Calculated properties

crystal, space group, case, method, remark, result
reaction of SiBr4 with N2H4 to form SiBr3NHNH2 and HBr in the gas phase, -, -, transition-state theory with Eckart tunneling on PBE0-D3(BJ)//ωB97X-D3(BJ), the same calculation in ωB97M-V missed its lab check on rates, log10 k_HPL at 100 °C (k in cm³/molecule/s) -18.8; log10 k_HPL at 200 °C (k in cm³/molecule/s) -17.8; log10 k_HPL at 300 °C (k in cm³/molecule/s) -17.2; log10 k_HPL at 400 °C (k in cm³/molecule/s) -16.7
Lu2Ni2In, Cmmm, "DFT-r2SCAN optimised structure, c_0 < a_0 < b_0", r2SCAN+SOC, -, "ρλ along the a axis at constant λ 9.78 ×10⁻¹⁶ Ω m²; ρ₀λ product along b (constant mean free path approximation) 29.8 ×10⁻¹⁶ Ω m²; ρλ along the c axis at constant λ 11.5 ×10⁻¹⁶ Ω m²; ρλ product (constant mean free path, from the direction-averaged conductivity) 13.5 ×10⁻¹⁶ Ω m²"
solid Mo(C9H14Si)2 (C9H14Si has SMILES C[Si](C)(C)c1ccccc1), -, "molecular crystal, space group P212121, 4 formula units per primitive cell, hypothetical packing copied from the Cr analogue", PBE0-D4//rev-vdW-DF2, the same calculation in rev-vdW-DF2 missed its lab check on differences between like compounds, "energy of sublimation in the static-lattice approximation 112.9 kJ mol⁻¹; sublimation enthalpy at 298 K, estimated as the static lattice energy magnitude minus 2RT 108.0 kJ mol⁻¹; dispersion component (D4) of the static energy of sublimation 131.0 kJ mol⁻¹"
F-containing a-HfO2 with 6.7 HF/nm² adsorbed (rearranged structure), -, "removal of one surface atom as H2O(g), surface area of 1.20 nm² per cell", RPBE//r2SCAN+rVV10, "not checked against measurements; a rebuilt layer, which a real surface needn't reach; an upper bound; one patch of a glass that a learned potential made", "energy of removal at the most favourable site found, using surface ligands where any are needed 0.26 eV"
amorphous InGaZnO4 of low density (4.75 g/cm³), -, "O atom (neighbours In at 2.11 Å (which has 5 O), In at 2.14 Å (5 O), In at 2.26 Å (5 O)), defect-free, quenched sample 1, 1 eV broadening, energy scale calibrated to ZnO's measured peak", r2SCAN with half a core hole, not checked against measurements; a learned potential made the glass, cross section at the 1st of 2 maxima in the O K-edge NEXAFS spectrum 1.09 Mb; X-ray absorption cross-section σ at the 2nd of 2 O K-edge peaks 0.82 Mb
4H-SiC(000-1) with single-bilayer steps and hydrogen passivation everywhere but the reaction site, -, "reaction SiH2Cl2(g) → SiH2Cl* + Cl* (dissociative adsorption) at two neighbouring atoms of a step's edge (bare Si and bare Si), A = 2.62 nm² per surface cell", rev-vdW-DF2//r2SCAN+rVV10, not checked against measurements; a structure isn't fully relaxed; its electronic state is in doubt, energy of the product relative to the separated reactants -3.15 eV
"wz-Al0.75Sc0.25N:Mg,Hf with 4.17% Mg and 4.17% Hf as percentages of all cation sites", -, "zero stress, one Al32Sc12Hf2Mg2N48 special quasirandom structure (SQS), single-domain", LDA, the same calculation in r2SCAN+rVV10 missed its lab check, "33 component of the piezoelectric strain tensor d 26.0 pm/V; 31 component of the piezoelectric strain tensor d -9.5 pm/V; 15 component of the piezoelectric strain tensor d -3.0 pm/V; effective piezoelectric coefficient d33,f of a clamped film along c 13.18 pm/V"
the gas-phase dissociative ionization e⁻ + SiH2Me2 → SiHMe2⁺ + H + 2 e⁻, -, -, PBE0-D3(BJ)//ωB97X-D3(BJ), not checked against measurements, thermochemical threshold at 0 K 10.53 eV